Calculated properties

| Compound | Symmetry | Case | Method | Remark | Result | measured |
|---|---|---|---|---|---|---|
| In2HfSiO7 | Cm | - | GGA-PBE | - | CBM effective mass 0.42 m0 | - |
| body-centered cubic elemental lithium | - | (110)-oriented surface, film thickness 9.7 Å | MEAM (force field) | - | surface energy γ 0.38 J/m^2 | - |
| white tin (elemental tin) | - | (001)-oriented surface, film thickness 8.7 Å | LDA | - | work function Φ 4.24 eV | Sn (I41/amd): work function = 4.39 eV (approximate, photoelectric threshold) |
| BAlN2 | Pmn21 | (100) surface, 12.7 Å film | r2SCAN+rVV10 | doubtful: it includes the strain energy of another functional's geometry | surface energy γ 1.17 J/m^2 | - |